Calculated properties

According to DFT-PBEsol, Cu2SnGeP4 in I-4 has a volume of 19.5 Å³ per atom.
According to DFT-PBEsol, orthorhombic Zn$_3$Se$_2$Te in Pmm2 has an energy of formation of -0.56 eV per atom.